DFT-HSE06 predicts that LuPaSe₄ (P2/c, no. 13) has a computed band gap Eg of 2.2 eV. DFT-HSE06 gives CaBiBr₂ (P-3m1, no. 164) a computed band gap Eg of 1.1 eV. DFT-HSE06 predicts that KSb (P21/c) has a computed band gap Eg of 1.2 eV. In experiments on it, the band gap is 0.9 eV. HSE06 with spin-orbit coupling predicts that pyrite-type CdS₂ (Pa-3, no. 205) has a computed band gap Eg of 2.2 eV. DFT-HSE06 predicts that HgAt (I4/mmm, no. 139) has a computed band gap Eg of 1.5 eV. DD-r²SCANH with spin-orbit coupling gives GaHfS₃ (P3m1, no. 156) a computed band gap Eg of 1.7 eV. DFT-HSE06 gives beta-tin Ge (I4₁/amd, no. 141) a computed band gap Eg of 0.0 eV. DFT-r2SCAN predicts that Lu₃PdPt₂Sn₃ (P-62m, no. 189) has a computed band gap Eg of 0.0 eV. DFT-HSE06 predicts that IO2 (P21/c) has a computed band gap Eg of 2.5 eV. DFT-HSE06 predicts that ZnTiN₂ (I4₁/amd, no. 141) has a computed band gap Eg of 0.7 eV. r²SCAN+U gives LiNiVF₇ (C222₁, no. 20) a computed band gap Eg of 1.5 eV. DFT-HSE06 gives AgIn3As2S2 (P-4m2) a computed band gap Eg of 0.6 eV. r²SCAN+rVV10 gives Fe₃(HPO₄)₂(OH)₅·H₂O (P1, no. 1) a computed band gap Eg of 1.5 eV. DFT-r2SCAN predicts that TcO(SeO4)·H2O (C2) has a computed band gap Eg of 1.2 eV. DFT-r2SCAN gives GaAlTe₂ (Pmn2₁, no. 31) a computed band gap Eg of 1.1 eV. DFT-HSE06 gives NaGe₂Cl₅ (C2, no. 5) a computed band gap Eg of 4.3 eV. DFT-HSE06 gives AgGaTe2 (I-42d) a computed band gap Eg of 1.2 eV. Measurements on it find a band gap of 1.32 eV (chalcopyrite, 298 K, direct). DFT-r2SCAN predicts that Gd₃Pd₆Si₄ (Cmmm, no. 65) has a computed band gap Eg of 0.0 eV. DFT-HSE06 predicts that Sr₂PtO₃ (Immm, no. 71) has a computed band gap Eg of 2.1 eV. DFT-HSE06 gives Ag₂RaGeS₄ (I-42m, no. 121) a computed band gap Eg of 1.7 eV. r²SCAN+U gives PtVCl₆ (R-3, no. 148) a computed band gap Eg of 0.8 eV. DFT-r2SCAN gives V₆Ge₂C (P-3m1, no. 164) a computed band gap Eg of 0.0 eV. DFT-r2SCAN predicts that Sc₂IrO₆ (P-31m, no. 162) has a computed band gap Eg of 0.1 eV. DFT-r2SCAN gives Tl₃CrMoCl₉ (R3m, no. 160) a computed band gap Eg of 1.1 eV. r²SCAN+U predicts that NaFe2O3 (P2) has a computed band gap Eg of 1.0 eV. DFT-HSE06 gives NaSi2BO6 (C2) a computed band gap Eg of 7.4 eV. DFT-HSE06 gives Sr3Au2Zn2As4 (P-3m1) a computed band gap Eg of 0.0 eV. HSE06 with spin-orbit coupling predicts that stannite Cu₂ZnSnS₄ has a computed band gap Eg of 1.1 eV. GW (G₀W₀@r²SCAN) predicts that K₅Ag₂Se₂Cl₃ (I4/mmm, no. 139) (start: r²SCAN) has a computed band gap Eg of 2.3 eV. DFT-HSE06 gives LiSc₂NbO₆ (R3, no. 146) a computed band gap Eg of 5.6 eV. DFT-HSE06 gives AgMn₂FeSe₄ (I-42m, no. 121) a computed band gap Eg of 1.8 eV. DFT-r2SCAN gives NbW₃O₈ (P1, no. 1) a computed band gap Eg of 0.0 eV.